crystal  symmetry  system  theory  remark  result
SnPb3  P3m1  at 1 GPa  LDA  doubtful  density of states at the Fermi level 0.215 states/eV per atom
InAgPdFe  F-43m  -  PBEsol  -  density of states at the Fermi level 0.675 states/eV per atom; average electron speed at the Fermi level 4.067 10⁵ m/s; DOS spin polarization near E_F -51.67 %; elastic stiffness coefficient c11 137.6 GPa; elastic stiffness coefficient c12 140.4 GPa; elastic stiffness coefficient c44 68.88 GPa
hexagonal close-packed Sn  -  -  LDA  -  density of states at the Fermi level 0.508 states/eV per atom; average electron speed at the Fermi level 12.49 10⁵ m/s
In4Sb3I3  P2/m  -  optB86b-vdW  -  density of states at the Fermi level 0.339 states/eV per atom